Crystal	Symmetry	Functional	E$_{form}$ [eV atom⁻¹]
Al$_3$As$_5$B$_2$	R3m	LDA	-0.06
AsRuV	F$\bar{4}$3m	r²SCAN	-0.47
Cd2SnSiP4	I-4	r²SCAN+rVV10	-0.22
Ag$_2$HfIn	F$\bar{4}$3m	r²SCAN	0.03